Relaxed structures from a DFT study of these cases:
- an O vacancy with added S near the interface of orthorhombic Hf0.5Zr0.5O2(100) on amorphous SiO2
- an O vacancy near the interface of orthorhombic Hf0.5Zr0.5O2(100) on amorphous SiO2

They can include metastable forms and reference structures, such as a clean host or a free molecule. Learned potentials proposed many of the starting structures, and made any amorphous part.

A periodic cell (Hf25O173SSi37Zr25, charge +2), relaxed in r2SCAN:
261
Lattice="11.3069 0 0 0.0483 11.343 0 0 0 25.8547" pbc="T T T"
O 11.159 10.278 0.023
O 6.701 1.071 0.148
O 2.848 6.013 0.127
O 4.917 7.665 0.229
O 9.277 1.87 0.269
O 0.31 6.773 0.302
O 7.234 8.842 0.262
O 4.848 4.104 0.385
O 2.417 10.92 0.37
Zr 2.407 1.833 0.929
Zr 9.092 4.112 0.91
Hf 1.072 4.964 0.892
Hf 3.525 9.294 1.035
Zr 11.265 8.604 1.163
Hf 5.894 2.771 1.333
Zr 4.616 5.835 1.251
Zr 6.803 10.7 1.255
Hf 10.446 0.602 1.411
Hf 8.204 7.395 1.381
O 8.772 10.726 1.738
O 4.233 1.592 1.783
O 10.896 3.688 1.806
O 6.565 6.189 1.841
O 1.832 8.444 1.872
O 7.668 3.321 2.411
O 2.007 3.407 2.429
O 5.311 10.09 2.42
O 0.911 1.086 2.455
O 9.887 7.926 2.546
O 3.186 5.587 2.63
O 8.87 5.606 2.575
O 6.472 1.026 2.729
O 4.131 7.93 2.676
O 11.021 10.228 2.678
O 0.677 6.13 2.933
O 5.269 4.022 2.994
O 7.461 8.646 2.987
O 2.993 10.728 3.036
O 9.766 1.614 3.098
Zr 4.585 0.511 3.603
Zr 0.239 2.85 3.583
Zr 7.032 5.115 3.615
Zr 2.382 7.322 3.589
Zr 9.236 9.699 3.691
Hf 7.934 1.813 3.987
Hf 3.405 4.076 3.975
Hf 10.275 6.303 3.987
Hf 5.621 8.591 3.96
Hf 1.239 10.882 3.966
O 3.471 1.982 4.461
O 10.305 4.242 4.503
O 5.801 6.529 4.471
O 1.23 8.794 4.512
O 8.056 11.099 4.519
O 0.492 1.28 5.032
O 7.28 3.555 5.049
O 2.731 5.806 5.091
O 9.543 8.094 5.054
O 5.034 10.34 5.056
O 1.652 3.553 5.212
O 8.436 5.837 5.229
O 6.143 1.299 5.312
O 3.936 8.078 5.323
O 10.678 10.385 5.255
O 4.668 4.253 5.696
O 0.154 6.525 5.714
O 6.932 8.82 5.702
O 2.451 11.072 5.741
O 9.145 2.014 5.752
Zr 11.334 8.636 6.237
Zr 2.302 1.8 6.26
Zr 9.087 4.084 6.265
Zr 4.567 6.319 6.254
Zr 6.818 10.898 6.265
Hf 10.36 0.635 6.574
Hf 5.865 2.885 6.623
Hf 1.339 5.125 6.598
Hf 8.088 7.429 6.582
Hf 3.64 9.683 6.635
O 10.928 3.97 7.147
O 6.396 6.266 7.144
O 8.66 10.837 7.149
O 4.127 1.77 7.208
O 1.88 8.576 7.161
O 0.81 1.128 7.606
O 7.619 3.443 7.72
O 3.107 5.666 7.651
O 9.843 7.967 7.658
O 5.39 10.253 7.715
O 11.029 10.203 7.817
O 1.979 3.393 7.91
O 8.743 5.694 7.865
O 6.526 1.179 7.957
O 4.22 8.021 7.995
O 0.709 6.277 8.333
O 9.76 1.729 8.415
O 5.253 3.999 8.375
O 7.465 8.58 8.389
O 3.048 10.838 8.405
Zr 2.411 7.423 8.812
Zr 9.147 9.774 8.831
Zr 4.753 0.658 8.947
Zr 0.156 2.89 8.902
Zr 6.926 5.245 8.926
Hf 1.193 10.864 9.117
Hf 10.157 6.425 9.177
Hf 7.932 1.961 9.316
Hf 3.457 4.027 9.264
Hf 5.666 8.738 9.382
O 10.298 4.362 9.787
O 5.692 6.647 9.765
O 1.244 8.79 9.786
O 8.186 11.278 9.942
O 3.515 1.982 9.977
O 0.628 1.245 10.131
O 2.784 5.811 10.186
O 9.522 8.184 10.263
O 10.642 10.444 10.307
O 7.357 3.728 10.414
O 5.09 10.535 10.374
O 8.376 6.013 10.465
O 6.196 1.518 10.615
O 1.603 3.573 10.584
O 4.026 8.315 10.855
O 4.725 4.268 10.969
O 11.222 6.499 11.021
O 9.227 2.236 11.117
O 6.978 8.959 11.09
O 2.191 10.905 11.124
Zr 11.171 8.722 11.337
Zr 2.188 1.617 11.492
Zr 9.112 4.315 11.495
Zr 4.452 6.343 11.478
Hf 10.055 0.487 11.677
Hf 1.346 5.263 11.721
Zr 6.817 11.027 11.673
Hf 8.122 7.528 11.983
Hf 6.001 3.074 12.078
O 6.316 6.242 12.309
S 1.973 7.718 12.335
Hf 3.511 9.901 12.28
O 0.278 1.547 12.636
O 10.996 4.159 12.602
O 8.543 11.145 12.591
O 3.154 5.417 12.794
O 3.559 0.779 12.871
O 9.839 8.189 12.939
O 11.021 10.278 12.876
O 8.817 5.775 13.043
O 6.16 1.27 13.11
O 7.67 3.666 13.226
O 5.302 10.358 13.207
O 1.95 3.283 13.252
Si 0.336 2.936 13.441
O 4.607 3.328 13.541
O 1.383 6.713 13.554
O 7.16 8.048 13.746
Si 4.899 0.531 13.824
Si 6.134 6.847 13.865
O 4.523 7.087 13.863
Si 10.394 9.29 14.046
O 2.731 9.822 14.118
Si 8.042 4.944 14.231
Si 3.241 3.615 14.328
Si 3.003 6.402 14.349
O 6.661 5.631 14.791
O 0.387 8.782 14.841
O 11.101 2.792 14.893
O 9.238 9.618 15.119
O 3.04 5 15.162
Si 1.953 8.992 15.283
O 4.772 0.752 15.417
O 2.9 2.467 15.431
O 9.014 4.878 15.503
O 2.675 7.553 15.468
O 0.344 0.354 15.942
Si 11.089 1.841 16.207
Si 4.101 1.929 16.373
O 9.565 7.358 16.419
O 5.088 3.216 16.547
O 9.53 1.685 16.567
Si 9.236 8.948 16.625
O 1.829 9.715 16.73
Si 9.53 5.78 16.781
O 10.94 5.112 17.203
Si 0.528 10.588 17.15
O 0.603 2.677 17.313
O 7.519 3.108 17.364
O 7.809 9.134 17.407
O 10.473 9.707 17.367
Si 6.055 3.609 17.791
O 3.632 1.482 17.858
Si 8.745 2.216 17.874
O 8.634 5.576 18.082
Si 11.172 3.828 18.186
O 6.104 5.18 18.2
O 0.702 0.113 18.495
O 8.191 0.932 18.659
O 9.793 3.13 18.719
Si 7.09 8.914 18.883
Si 7.37 5.825 19.03
O 5.566 2.733 19.056
O 5.471 9.02 19.145
Si 4.227 1.873 19.344
O 7.379 7.397 19.316
O 0.776 4.256 19.416
O 1.306 6.878 19.675
O 0.651 9.391 19.939
O 7.76 9.987 19.881
Si 8.465 0.06 19.987
Si 0.315 10.954 19.975
O 4.635 0.521 20.099
O 10.065 11.149 20.207
O 3.302 2.698 20.406
O 7.52 5.072 20.445
Si 1.21 5.433 20.403
O 3.115 8.699 20.426
Si 1.569 8.233 20.532
Si 4.72 8.778 20.588
O 2.672 5.148 20.999
O 1.021 0.432 21.122
O 7.968 0.928 21.226
O 5.121 4.373 21.205
O 5.236 7.435 21.339
Si 3.609 3.932 21.449
Si 4.685 0.153 21.683
Si 6.619 4.631 21.713
O 0.181 5.536 21.654
O 5.116 9.938 21.655
O 1.014 7.986 22.046
O 7.245 3.274 22.3
O 3.275 0.366 22.39
Si 7.227 1.673 22.41
O 5.726 1.087 22.494
Si 1.708 0.638 22.55
Si 0.424 6.663 22.797
O 6.517 5.777 22.86
Si 5.478 7.023 22.886
O 3.426 3.672 23.047
O 1.43 2.126 23.134
O 4.089 6.695 23.643
O 10.374 6.793 23.663
O 6.167 8.23 23.749
O 1.208 10.921 23.663
O 8.061 1.361 23.772
O 1.591 6.258 23.828
Si 2.533 2.845 24.114
Si 2.813 6.96 24.632
O 3.318 1.729 24.971
Si 10.165 6.447 25.243
O 2.642 8.485 25.155
Si 5.859 8.685 25.245
Si 1.115 11.103 25.244
Si 7.903 1.893 25.259
O 1.866 3.579 25.464
O 10.662 4.792 25.487
O 7.417 3.399 25.62
O 5.186 10.111 25.637
O 0.572 1.229 25.776
O 8.62 5.898 25.806
O 9.655 7.99 25.846

A periodic cell (Hf25O173SSi37Zr25, charge +1, net moment 1 μB), relaxed in r2SCAN:
261
Lattice="11.3069 0 0 0.0483 11.343 0 0 0 25.8547" pbc="T T T"
O 11.16 10.277 0.024
O 2.852 6.013 0.142
O 6.7 1.074 0.152
O 4.92 7.661 0.234
O 9.278 1.88 0.278
O 0.314 6.779 0.308
O 7.237 8.845 0.258
O 4.849 4.112 0.386
O 2.417 10.92 0.372
Zr 2.4 1.839 0.94
Zr 9.089 4.121 0.924
Hf 1.071 4.969 0.909
Hf 3.528 9.297 1.046
Zr 11.265 8.608 1.174
Hf 5.888 2.778 1.342
Zr 4.617 5.836 1.273
Zr 6.803 10.701 1.263
Hf 10.443 0.608 1.421
Hf 8.204 7.401 1.388
O 8.771 10.735 1.736
O 4.228 1.599 1.781
O 10.893 3.693 1.811
O 6.569 6.194 1.843
O 1.833 8.447 1.87
O 7.664 3.326 2.415
O 2.002 3.415 2.429
O 5.302 10.093 2.414
O 0.91 1.093 2.457
O 9.884 7.932 2.55
O 3.179 5.592 2.643
O 8.869 5.612 2.577
O 6.464 1.03 2.731
O 4.129 7.931 2.675
O 11.017 10.235 2.679
O 0.673 6.136 2.933
O 5.262 4.036 2.991
O 7.456 8.66 2.978
O 2.988 10.732 3.034
O 9.763 1.62 3.1
Zr 4.579 0.516 3.612
Zr 0.234 2.858 3.597
Zr 7.031 5.123 3.63
Zr 2.383 7.33 3.603
Zr 9.236 9.704 3.705
Hf 7.927 1.819 3.998
Hf 3.399 4.085 3.993
Hf 10.274 6.308 3.998
Hf 5.62 8.596 3.966
Hf 1.235 10.888 3.974
O 3.464 1.991 4.455
O 10.301 4.246 4.503
O 5.798 6.536 4.468
O 1.222 8.8 4.504
O 8.052 11.104 4.515
O 0.486 1.289 5.034
O 7.272 3.561 5.05
O 2.724 5.817 5.104
O 9.538 8.099 5.054
O 5.029 10.345 5.051
O 1.649 3.563 5.22
O 8.436 5.84 5.228
O 6.14 1.304 5.311
O 3.931 8.084 5.311
O 10.679 10.391 5.258
O 4.661 4.262 5.696
O 0.152 6.531 5.714
O 6.929 8.824 5.693
O 2.445 11.081 5.735
O 9.14 2.02 5.75
Zr 2.293 1.81 6.273
Zr 9.08 4.09 6.281
Zr 4.555 6.334 6.274
Zr 11.338 8.642 6.253
Zr 6.812 10.905 6.275
Hf 10.353 0.642 6.587
Hf 5.85 2.891 6.634
Hf 1.336 5.139 6.624
Hf 8.082 7.434 6.591
Hf 3.627 9.687 6.639
O 10.924 3.981 7.15
O 6.391 6.264 7.133
O 1.883 8.568 7.146
O 8.655 10.843 7.142
O 4.12 1.758 7.19
O 0.808 1.14 7.612
O 7.609 3.44 7.714
O 3.105 5.675 7.669
O 9.844 7.968 7.65
O 5.381 10.255 7.706
O 11.019 10.218 7.816
O 1.975 3.407 7.924
O 8.731 5.696 7.862
O 6.512 1.181 7.951
O 4.218 8.019 7.975
O 0.709 6.287 8.338
O 9.758 1.739 8.41
O 5.231 3.994 8.374
O 7.465 8.579 8.371
O 3.036 10.839 8.397
Zr 9.148 9.772 8.841
Zr 0.16 2.908 8.927
Zr 6.909 5.24 8.935
Zr 2.419 7.434 8.854
Zr 4.74 0.664 8.953
Hf 1.182 10.879 9.129
Hf 10.15 6.431 9.181
Hf 7.929 1.951 9.315
Hf 3.435 4.06 9.313
Hf 5.663 8.735 9.373
O 5.693 6.647 9.748
O 1.205 8.808 9.729
O 10.285 4.364 9.784
O 8.157 11.265 9.913
O 3.505 1.991 9.971
O 0.602 1.265 10.145
O 2.764 5.846 10.216
O 9.517 8.188 10.252
O 10.635 10.444 10.318
O 7.353 3.716 10.4
O 5.083 10.533 10.356
O 8.371 6.006 10.458
O 6.183 1.511 10.607
O 1.608 3.59 10.624
O 4.028 8.311 10.795
O 4.74 4.278 10.963
O 11.205 6.521 11.007
O 9.209 2.215 11.112
O 6.968 8.952 11.072
O 2.179 10.926 11.097
Zr 11.195 8.702 11.346
Zr 2.179 1.648 11.502
Zr 9.097 4.302 11.493
Zr 4.442 6.368 11.5
Hf 10.069 0.48 11.693
Zr 6.805 11.014 11.666
Hf 1.292 5.318 11.841
Hf 8.11 7.522 11.976
Hf 5.991 3.06 12.069
Hf 3.472 9.89 12.25
O 6.331 6.233 12.286
S 1.961 7.819 12.41
O 10.947 4.094 12.585
O 8.537 11.129 12.572
O 0.284 1.524 12.665
O 3.175 5.386 12.753
O 3.549 0.777 12.854
O 9.816 8.192 12.926
O 11.016 10.273 12.887
O 8.815 5.768 13.036
O 6.159 1.246 13.101
O 7.651 3.664 13.22
O 5.285 10.34 13.177
O 1.935 3.269 13.289
Si 0.323 2.922 13.461
O 4.59 3.263 13.512
O 7.144 8.04 13.735
Si 4.885 0.508 13.801
O 1.193 6.095 13.808
Si 6.098 6.848 13.839
O 4.496 7.082 13.772
Si 10.385 9.274 14.038
O 2.728 9.872 14.121
Si 8.02 4.951 14.217
Si 3.255 3.592 14.337
Si 2.859 6.32 14.276
O 6.64 5.636 14.773
O 0.37 8.751 14.831
O 11.07 2.765 14.911
O 9.238 9.608 15.123
O 3.189 4.98 15.158
Si 1.95 8.966 15.226
O 4.772 0.721 15.401
O 2.904 2.445 15.445
O 2.641 7.52 15.379
O 8.986 4.873 15.498
O 0.36 0.332 15.948
Si 11.09 1.81 16.218
Si 4.112 1.894 16.362
O 9.565 7.347 16.427
O 5.112 3.173 16.534
O 9.536 1.627 16.605
Si 9.247 8.938 16.624
O 1.837 9.662 16.699
Si 9.526 5.765 16.766
Si 0.557 10.548 17.136
O 10.929 5.082 17.192
O 0.597 2.648 17.331
O 7.534 3.103 17.358
O 7.822 9.132 17.416
O 10.486 9.692 17.371
Si 6.064 3.594 17.774
O 3.656 1.453 17.858
Si 8.74 2.197 17.887
O 8.642 5.568 18.083
Si 11.164 3.81 18.185
O 6.108 5.167 18.181
O 0.768 0.057 18.489
O 8.139 0.942 18.687
O 9.789 3.111 18.732
Si 7.102 8.907 18.886
Si 7.37 5.812 19.014
O 5.574 2.735 19.052
O 5.484 9.031 19.159
Si 4.242 1.864 19.338
O 7.365 7.383 19.309
O 0.762 4.254 19.416
O 1.305 6.875 19.685
O 7.791 9.964 19.892
Si 8.467 0.054 19.99
O 0.62 9.374 19.988
Si 0.33 10.946 19.965
O 4.66 0.522 20.109
O 10.081 11.192 20.153
O 3.307 2.686 20.395
O 7.514 5.062 20.433
Si 1.205 5.425 20.404
O 3.113 8.706 20.416
Si 1.572 8.226 20.546
Si 4.72 8.781 20.593
O 2.67 5.132 20.992
O 1.024 0.426 21.121
O 5.117 4.364 21.205
O 7.985 0.886 21.261
O 5.226 7.434 21.345
Si 3.606 3.918 21.444
Si 4.689 0.155 21.692
Si 6.617 4.621 21.703
O 0.186 5.528 21.664
O 5.106 9.936 21.669
O 1.048 7.965 22.067
O 7.25 3.261 22.279
O 3.275 0.379 22.388
Si 7.235 1.663 22.42
O 5.733 1.08 22.509
Si 1.706 0.641 22.551
O 6.519 5.769 22.848
Si 0.439 6.647 22.812
Si 5.477 7.014 22.89
O 3.421 3.659 23.042
O 1.42 2.127 23.133
O 4.093 6.678 23.649
O 10.386 6.793 23.67
O 1.211 10.924 23.666
O 8.068 1.372 23.785
O 1.6 6.234 23.844
O 6.166 8.22 23.753
Si 2.524 2.844 24.119
Si 2.819 6.952 24.645
O 3.307 1.726 24.972
O 2.65 8.481 25.152
Si 5.859 8.681 25.249
Si 1.115 11.105 25.249
Si 7.902 1.9 25.273
Si 10.168 6.45 25.252
O 1.862 3.583 25.467
O 10.662 4.797 25.497
O 7.415 3.407 25.626
O 5.186 10.109 25.633
O 0.569 1.231 25.777
O 8.62 5.904 25.807
O 9.658 7.994 25.849

A periodic cell (Hf25O173SSi37Zr25, charge +3, net moment 1 μB), relaxed in r2SCAN:
261
Lattice="11.3069 0 0 0.0483 11.343 0 0 0 25.8547" pbc="T T T"
O 11.168 10.317 0.035
O 6.723 1.099 0.126
O 2.85 6.043 0.141
O 9.298 1.891 0.247
O 4.925 7.695 0.214
O 0.315 6.793 0.299
O 7.251 8.863 0.251
O 4.867 4.133 0.383
O 2.437 10.951 0.357
Zr 2.439 1.871 0.909
Zr 9.111 4.134 0.892
Hf 1.08 4.983 0.867
Hf 3.55 9.326 1.012
Zr 11.296 8.632 1.148
Zr 4.641 5.871 1.234
Zr 6.836 10.729 1.228
Hf 5.926 2.799 1.317
Hf 10.469 0.64 1.407
Hf 8.235 7.428 1.375
O 8.802 10.757 1.733
O 4.266 1.62 1.76
O 10.917 3.716 1.799
O 6.586 6.228 1.837
O 1.858 8.48 1.876
O 7.701 3.357 2.397
O 2.044 3.459 2.415
O 5.348 10.131 2.397
O 0.946 1.128 2.452
O 9.927 7.958 2.536
O 8.903 5.641 2.569
O 6.511 1.062 2.712
O 3.259 5.635 2.659
O 4.169 7.978 2.656
O 11.057 10.263 2.677
O 0.727 6.158 2.932
O 5.31 4.034 3.001
O 7.503 8.68 2.979
O 3.028 10.766 3.025
O 9.802 1.654 3.094
Zr 4.619 0.551 3.577
Zr 0.284 2.893 3.565
Zr 7.063 5.153 3.599
Zr 2.429 7.363 3.576
Zr 9.278 9.732 3.679
Hf 5.661 8.632 3.934
Hf 7.966 1.857 3.968
Hf 3.447 4.117 3.977
Hf 10.324 6.335 3.97
Hf 1.276 10.925 3.952
O 3.498 2.023 4.445
O 10.351 4.276 4.501
O 5.84 6.571 4.472
O 1.288 8.837 4.52
O 8.107 11.144 4.506
O 0.53 1.329 5.029
O 7.326 3.601 5.042
O 9.602 8.127 5.041
O 5.085 10.381 5.027
O 2.777 5.857 5.12
O 1.692 3.607 5.219
O 8.482 5.87 5.209
O 6.184 1.353 5.294
O 3.967 8.127 5.291
O 10.727 10.422 5.26
O 9.184 2.055 5.747
O 4.706 4.303 5.705
O 0.201 6.561 5.718
O 6.987 8.855 5.685
O 2.491 11.123 5.726
Zr 2.332 1.852 6.234
Zr 9.145 4.125 6.247
Zr 4.607 6.382 6.244
Zr 0.103 8.669 6.23
Zr 6.872 10.941 6.223
Hf 8.162 7.459 6.537
Hf 10.399 0.681 6.558
Hf 5.918 2.949 6.597
Hf 1.402 5.185 6.62
Hf 3.68 9.726 6.601
O 6.452 6.301 7.132
O 8.707 10.876 7.147
O 4.18 1.808 7.161
O 10.982 4.033 7.164
O 1.928 8.647 7.21
O 0.855 1.18 7.605
O 9.911 8.005 7.643
O 7.662 3.496 7.709
O 3.173 5.717 7.706
O 5.445 10.29 7.665
O 8.823 5.735 7.841
O 11.071 10.25 7.826
O 6.581 1.223 7.913
O 2.041 3.448 7.93
O 4.29 8.045 7.925
O 7.556 8.585 8.347
O 9.807 1.799 8.408
O 5.288 4.017 8.419
O 0.781 6.343 8.359
O 3.111 10.905 8.374
Zr 4.792 0.761 8.842
Zr 9.235 9.805 8.81
Zr 0.213 2.959 8.901
Zr 6.973 5.283 8.894
Zr 2.508 7.475 8.882
Hf 1.245 10.931 9.082
Hf 10.223 6.473 9.155
Hf 5.781 8.706 9.246
Hf 7.972 1.985 9.28
Hf 3.475 4.155 9.311
O 5.74 6.684 9.75
O 10.424 4.454 9.861
O 1.342 8.864 9.867
O 8.233 11.287 9.902
O 3.606 2.056 9.965
O 0.633 1.305 10.141
O 9.622 8.224 10.249
O 2.781 5.901 10.289
O 5.194 10.547 10.251
O 10.718 10.471 10.348
O 7.359 3.745 10.391
O 8.463 6.019 10.403
O 6.244 1.514 10.591
O 1.665 3.607 10.596
O 3.939 8.29 10.676
O 7.011 8.998 11.012
O 2.313 11.039 10.965
O 9.208 2.202 11.097
O 4.689 4.362 11.089
O 0.12 6.699 11.068
Zr 11.263 8.766 11.386
Zr 2.247 1.717 11.451
Zr 9.084 4.298 11.487
Zr 4.492 6.428 11.57
Zr 6.984 11.056 11.635
Hf 10.175 0.544 11.682
Hf 3.878 10.074 11.689
Hf 1.188 5.255 11.828
Hf 8.166 7.537 11.876
Hf 6.005 3.073 12.048
O 6.44 6.274 12.219
O 10.92 3.904 12.467
O 8.661 11.146 12.59
O 0.408 1.448 12.684
O 3.593 0.726 12.829
O 2.813 6.039 12.825
O 9.825 8.21 12.87
O 8.875 5.765 12.996
O 11.063 10.25 12.993
O 6.207 1.261 13.088
S 2.237 8.808 13.113
O 5.346 10.34 13.09
O 1.992 3.253 13.223
O 7.603 3.722 13.197
Si 0.368 2.875 13.445
O 4.578 3.278 13.502
O 4.674 7.426 13.482
O 7.322 8.134 13.634
Si 6.194 7.024 13.735
Si 4.946 0.484 13.765
O 0.726 5.658 13.848
Si 10.223 9.273 14.047
Si 7.997 5.022 14.181
Si 3.253 3.426 14.366
Si 2.178 6.014 14.409
O 2.365 9.568 14.499
O 6.648 5.795 14.703
O 11.146 2.69 14.892
O 0.052 8.554 14.96
O 3.027 4.833 15.098
O 9.068 9.646 15.097
O 4.808 0.617 15.371
O 2.903 2.258 15.422
O 8.915 4.87 15.483
O 2.237 7.212 15.509
Si 1.489 8.623 15.641
O 0.355 0.254 16.035
Si 11.122 1.778 16.231
Si 4.13 1.76 16.371
O 9.37 7.359 16.431
O 5.082 3.076 16.508
O 9.557 1.626 16.562
Si 8.998 8.944 16.595
Si 9.438 5.766 16.757
O 1.462 9.425 17.013
O 10.879 5.12 17.14
O 0.613 2.684 17.299
O 7.512 2.995 17.346
O 7.552 9.136 17.321
Si 0.269 10.537 17.288
O 10.172 9.734 17.41
Si 6.049 3.507 17.752
O 3.661 1.329 17.858
Si 8.767 2.152 17.871
Si 11.144 3.845 18.139
O 6.071 5.082 18.133
O 8.597 5.517 18.086
O 0.406 0.135 18.576
O 8.289 0.854 18.675
O 9.789 3.116 18.686
Si 6.941 8.889 18.838
O 5.556 2.656 19.028
Si 7.297 5.776 18.981
O 7.226 7.355 19.194
O 5.348 9.043 19.173
Si 4.221 1.808 19.345
O 0.734 4.308 19.364
O 1.274 6.912 19.678
O 7.7 9.914 19.821
O 0.601 9.411 19.953
Si 8.436 11.327 20.026
Si 0.174 10.946 20.091
O 4.644 0.499 20.158
O 3.27 2.674 20.349
O 7.468 5.077 20.419
Si 1.184 5.45 20.38
O 3.054 8.736 20.491
O 9.943 11.043 20.467
Si 1.518 8.255 20.558
Si 4.658 8.795 20.642
O 2.654 5.138 20.936
O 0.949 0.468 21.144
O 5.09 4.35 21.143
O 7.756 0.87 21.186
O 5.196 7.439 21.348
Si 3.578 3.916 21.389
Si 4.652 0.152 21.747
Si 6.574 4.617 21.683
O 0.181 5.534 21.652
O 5.077 9.933 21.726
O 0.959 8.002 22.062
O 7.2 3.258 22.266
O 3.216 0.377 22.386
Si 7.156 1.664 22.418
Si 1.659 0.664 22.562
O 5.654 1.094 22.6
O 6.47 5.749 22.841
Si 0.406 6.659 22.799
Si 5.463 7.017 22.888
O 3.401 3.673 22.992
O 1.393 2.151 23.145
O 8.068 1.38 23.74
O 4.077 6.71 23.657
O 10.355 6.792 23.656
O 6.189 8.209 23.743
O 1.174 10.938 23.669
O 1.58 6.272 23.833
Si 2.527 2.868 24.088
Si 2.8 6.981 24.637
O 3.323 1.758 24.945
Si 7.926 1.916 25.23
Si 10.168 6.47 25.239
O 2.629 8.507 25.158
Si 5.881 8.701 25.226
Si 1.123 11.134 25.247
O 1.882 3.612 25.443
O 10.671 4.812 25.475
O 7.441 3.423 25.601
O 5.208 10.131 25.607
O 0.594 1.265 25.78
O 8.63 5.925 25.807
O 9.673 8.02 25.837
